Calculated properties

SiS2 [P42/nmc], sheet, 2 layers
functional: RPBE+D3
electron affinity (EA): 3.89 eV

niobium dioxide [C2/m], (100) slab, film 12.2 angstroms in thickness
functional: DFT (r2SCAN)
WF: 2.73 eV